Computed values

Bi₄Te₅S [Cm, #8] / Boltzmann equation in r2SCAN+rVV10 / wave-like tunneling fraction of the lattice thermal conductivity at room temperature from the Boltzmann transport equation with r2SCAN: 11.71 % / r2SCAN Boltzmann-transport lattice thermal conductivity anisotropy (highest/lowest direction) at room temperature: 3.18 / vdW-corrected r2SCAN phonon thermal conductivity κph in the direction of poorest heat conduction at room temperature: 0.444 W/m-K / mean fractional phonon linewidth ⟨Γ/ω⟩ at room temperature from vdW-corrected r²SCAN: 3.5 % / directionally averaged lattice thermal conductivity κL at room temperature from the r2SCAN phonon BTE: 1.07 W/m-K
Th3N4 [R-3m] / Boltzmann equation in r2SCAN / wave-like tunneling fraction of the lattice thermal conductivity at room temperature from the Boltzmann transport equation with r2SCAN: 5.90 % / r2SCAN Boltzmann-transport lattice thermal conductivity anisotropy (highest/lowest direction) at room temperature: 1.30 / smallest eigenvalue of the κL tensor at room temperature (r2SCAN-BTE): 4.55 W/m-K / r2SCAN BTE mode-averaged phonon linewidth normalized by frequency at room temperature: 3.28 % / average lattice thermal conductivity at room temperature (r2SCAN): 5.47 W/m-K
ferroelectric orthorhombic ZrO₂ / Boltzmann equation in r2SCAN / wave-like tunneling fraction of the lattice thermal conductivity at room temperature from the Boltzmann transport equation with r2SCAN: 6.00 % / r2SCAN Boltzmann-transport lattice thermal conductivity anisotropy (highest/lowest direction) at room temperature: 1.25 / minimum over directions of the r2SCAN lattice thermal conductivity (LTC) at room temperature: 7.80 W/m-K / r2SCAN BTE mode-averaged phonon linewidth normalized by frequency at room temperature: 1.90 % / directionally averaged lattice thermal conductivity κL at room temperature from the r2SCAN phonon BTE: 8.57 W/m-K; vs experiment: ZrO2 (cubic, Fm-3m): thermal conductivity 2 W/(m K) (ceramic)
Sc₇Ru₂Te₂ [Imm2, #44] / Boltzmann equation in r2SCAN / wave-like tunneling fraction of the lattice thermal conductivity at room temperature from the Boltzmann transport equation with r2SCAN: 9.10 % / r2SCAN BTE mode-averaged phonon linewidth normalized by frequency at room temperature: 2.07 %
SrMn₂P₂ [I4/mmm, #139] / Boltzmann equation in r2SCAN / wave-like tunneling fraction of the lattice thermal conductivity at room temperature from the Boltzmann transport equation with r2SCAN: 1.84 % / r2SCAN BTE mode-averaged phonon linewidth normalized by frequency at room temperature: 1.23 %
MnTi₂S₆ [P3̄m1, #164] / Boltzmann equation in r2SCAN+rVV10 / wave-like tunneling fraction of the lattice thermal conductivity at room temperature from the Boltzmann transport equation with r2SCAN: 1.53 % / r2SCAN BTE mode-averaged phonon linewidth normalized by frequency at room temperature: 4.17 %
NdYI₃ [C2/m, #12] / Boltzmann equation in r2SCAN+rVV10 / wave-like tunneling fraction of the lattice thermal conductivity at room temperature from the Boltzmann transport equation with r2SCAN: 3.86 % / r2SCAN Boltzmann-transport lattice thermal conductivity anisotropy (highest/lowest direction) at room temperature: 5.94 / smallest eigenvalue of the κL tensor at room temperature (r2SCAN-BTE): 0.54 W/m-K / r2SCAN BTE mode-averaged phonon linewidth normalized by frequency at room temperature: 1.58 % / r²SCAN+rVV10 κl,avg at room temperature: 1.86 W/m-K
BaSrPb₂O₆ [Pmc2₁, #26] / Boltzmann equation in r2SCAN / wave-like tunneling fraction of the lattice thermal conductivity at room temperature from the Boltzmann transport equation with r2SCAN: 23.07 % / r2SCAN Boltzmann-transport lattice thermal conductivity anisotropy (highest/lowest direction) at room temperature: 1.04 / smallest eigenvalue of the κL tensor at room temperature (r2SCAN-BTE): 2.18 W/m-K / r2SCAN BTE mode-averaged phonon linewidth normalized by frequency at room temperature: 5.22 % / average lattice thermal conductivity at room temperature (r2SCAN): 2.23 W/m-K